DFT results

Q: What does TASK give for near-interfacial V_O defect containing 2 added H atoms, a-HfO2 on a-InGaZnO4 (a-InGaZnO4 side of interface 2, d = 2.0 Å) (remark: one site in one model; a metastable level in HSE06; the glass itself may hold the carrier; the passivant doesn't stay bonded at the defect; the same calculation in HSE06 missed its lab check)?
A: The E(+4/+3) − E_V, with E_V of amorphous InGaZnO4 is 2.36 eV.

Task: estimate the HSE06 hybrid DFT result for Sn on Si's site next to Zr on Si's site in α-quartz SiO2 (P3221) (charge +1, spin 1/2, about C1 symmetry, nucleus: Sn with 4 O at 1.90 to 2.01 Å, part of the defect, 2.01 Å from the atom with the most spin) (remark: the isotropic part lacks core polarization).
Answer: isotropic ¹¹⁹Sn hyperfine coupling constant A_iso 425 MHz and anisotropic ¹¹⁹Sn hyperfine coupling constant b (A∥ = a + 2b) 13.5 MHz

Q: What does PBEsol on r2SCAN geometries give for Zr_i in amorphous Ni50Ta50 (initial guess: largest voids, structure relaxed, mean across sites) (remark: the same calculation in r2SCAN missed its lab check; a learned potential made the glass; single hops understate the barrier to diffusion)?
A: The lowest single-hop migration barrier is 1.67 eV.

Q: What does HSE06 hybrid DFT give for Cl on C's site next to Ti on Si's site in 4H-SiC (P63mc) (4H polytype, charge +2, spin 1/2, on the quasi-cubic site of C and the quasi-cubic site of Si, about Cs symmetry, nucleus: Si with 3 C at 1.82 to 1.83 Å and 1 Cl at 2.28 Å, 3.9 Å from the atom with the most spin, mean of 2 alike)?
A: The integrated spin magnetization in the atom's Voronoi volume is 0.007 electrons, the local s-channel spin population (PAW-sphere projection) is 0.001 electrons, the net p-electron spin within the atom's projector augmented-wave sphere is 0.002 electrons and the d-orbital spin population in the atom's PAW sphere is 0.001 electrons.

Q: What does DFT (PBEsol) give for the band of the antisymmetric Ru-N stretch of N bonded to C and three Ru (2 modes per cell) at the reacting site after the step NMe2* → NMe* + CH3* (earlier: NMe2 is adsorbed alone) on Ru(0001) with no preadsorbed species (computational cell 1.0 nm² in area) (remark: not checked against measurements; the product may have lower forms)?
A: The infrared band strength per cell for out-of-plane polarisation is 0.0 km/mol.

Q: What does HSE06 hybrid DFT give for As on Ga's site with added H near the interface of Al2O3 on cation-terminated In0.5Ga0.5As(001) (3.1 Å into the In0.5Ga0.5As from interface 1, the upper cation-terminated (001) face of In0.5Ga0.5As against Al2O3) (remark: one site in one model; the passivant doesn't stay bonded at the defect; not checked against measurements)?
A: The defect passivation energy with a reservoir of H2 molecules and a mid-gap Fermi level in In0.5Ga0.5As (negative for an exothermic reaction) is 0.20 eV.

Task: estimate the HSE06 hybrid DFT result for Nb at the Al position in alpha-Al2O3 (charge -1, spin 3/2, about C3 symmetry, nucleus: Al with 6 O at 1.84 to 2.01 Å, 3.52 Å from the atom with the most spin, mean of 3 alike).
Answer: ²⁷Al quadrupolar coupling constant -7.15 MHz, EFG asymmetry (V_xx − V_yy)/V_zz 0.25, integrated spin magnetization in the atom's Voronoi volume 0.005 electrons, local s-channel spin population (PAW-sphere projection) 0.002 electrons, net p-electron spin within the atom's projector augmented-wave sphere 0.002 electrons and d-orbital spin population in the atom's PAW sphere 0.001 electrons

Q: What does r2SCAN+rVV10 give for a shorted capacitor of wurtzite Al0.67Sc0.33N (0001) on Pt(111) and under Ti(0001) (8 cation planes thick, ordered alloy with zigzag chains of the rarer cation, fcc Pt and hcp Ti strained to fit the film, single domain, polarized toward the top interface, planes counted from the interface that the polarization points away from) (remark: not checked against measurements; an electrode reconstructed; an interface reacted)?
A: The out-of-plane polar cation–anion displacement δ_z in cation plane 1 is 0.41 angstrom, the out-of-plane polar cation–anion displacement δ_z in cation plane 2 is 0.48 angstrom, the out-of-plane polar cation–anion displacement δ_z in cation plane 3 is 0.48 angstrom, the out-of-plane polar cation–anion displacement δ_z in cation plane 4 is 0.48 angstrom, the out-of-plane polar cation–anion displacement δ_z in cation plane 5 is 0.46 angstrom and the out-of-plane polar cation–anion displacement δ_z in cation plane 6 is 0.47 angstrom.

Task: estimate the ωB97X-D3(BJ) result for the transition state for the abstraction channel leading to SnCl + CH3Cl in the gas-phase reaction of SnCl2 with CH3 (doublet pathway).
Answer: magnitude of the imaginary vibrational frequency 753 cm⁻¹, length of the additional Sn-C bond between the two reactants 4.13 angstrom, Mayer bond order of the extra tin–carbon bond connecting the two reactant fragments 0.21, net charge of the first reactant fragment from Hirshfeld population analysis -0.07 e and total spin population on the atoms of the first reactant 0.52

Task: estimate the r2SCAN meta-GGA result for an O atom (bonded to 2 In and 2 Ga; 3.36 Å from the defect) at interstitial H (charge -1; as a hydroxyl; nearest metals Ga at 2.6 Å, Ga at 2.6 Å, Ga at 2.7 Å, Ga at 2.8 Å and Ga at 3.0 Å) in amorphous In-Ga-O with In:Ga = 1:5 (remark: not checked against measurements; a learned potential made the glass; metals trap two of the electrons, and in HSE06 such forms are almost never as stable as charge +1; includes a lasting rearrangement of the glass; without the cell's charged background, about 0.2 eV higher per unit of positive charge; with the core hole its sign may differ).
Answer: initial-state O 1s binding energy relative to the average for oxygen in the defect-free film -0.48 eV and change in the atom's initial-state O 1s binding energy on introducing the defect 0.13 eV

Task: estimate the r2SCAN meta-GGA result for interstitial C (C_i) diffusion in Au (Fm-3m, #225) (rate-limiting transition state for 3D diffusion, C adjacent to 3 Au).
Answer: shortest carbon-gold distance 2.03 angstrom, C offset from the nearest ideal Au position 1.73 angstrom and carbon hopping distance 1.78 angstrom

Q: What does HISS give for the N-decorated V_O near the interface between Al2O3 and Al0.25Ga0.75N(0001) (0.8 Å deep in a-Al2O3 on Ga-face Al0.25Ga0.75N (0001), interface 1) (remark: one site in one model; a nearby site is lower; a lower state of another sort isn't counted; a lower structure may be missing; not checked against measurements)?
A: The binding energy with respect to atomic N (positive = exothermic binding), q = +2 → +2 is 2.09 eV, the energy gain upon attaching an isolated nitrogen atom with the electron chemical potential at the VBM of Al0.25Ga0.75N is 2.71 eV and the N binding energy relative to the gas-phase atom (positive when bound, E_F midway between the VBM and CBM of Al0.25Ga0.75N) is 4.06 eV.

Q: What does DD-r2SCAN give for a pair made of an O vacancy and Sr at the Zr position in m-ZrO2 (ground-state structure at each charge state q) (remark: not checked against measurements)?
A: The relaxation volume in charge state 0 is 7.9 Å³, the rate of change of formation energy with (001) in-plane biaxial tensile strain at charge 0 is -143 meV/% and the strain derivative of the defect formation energy under uniaxial tension along [100], charge state 0 is -35 meV/%.

Task: estimate the B3LYP-D4/C-PCM result for the aqueous cleavage of the Si-O bond of Si(CH3)2-O in the ring Si(CH3)2O(SiH2O)3 (a cluster model of a low-k organosilicate) by F⁻ (explicit solvation by 3 further H2O, 1 mol dm⁻³ etchant, by an associative mechanism) (remark: this method missed its lab check).
Answer: ΔG(lower → upper point) at T = 25 °C using the barrier-determining pair from ωB97M-V 94.0 kJ mol⁻¹

Task: estimate the HSE06//r2SCAN+rVV10 result for the removal of one surface atom as AlF3(g) on AlN(0001) with 75% of the surface Al atoms terminated by OH and 25% by H2O, after adsorption of 4.0 HF/nm² (periodic surface cell, 1.00 nm² in area) (remark: not checked against measurements; a rebuilt layer, which a real surface needn't reach; an upper bound; the polar slab has an unscreened field; the starting surface has a lower form).
Answer: energy cost of removal at the easiest site found, with any ligands abstracted from the surface 5.64 eV

Task: estimate the PBEsol on HSE06 geometries result for a S substitutional in cubic diamond (C) (charge -1, spin 1/2, about C2v symmetry, nucleus: C with 4 C at 1.53 to 1.56 Å, 3.07 Å from the atom with the most spin, mean of 4 alike) (remark: probably depends on the cell's size).
Answer: isotropic ¹³C hyperfine coupling constant 25.8 MHz, ¹³C anisotropic hyperfine parameter b (A∥ = a + 2b) 0.69 MHz and integrated spin magnetization in the atom's Voronoi volume 0.008 electrons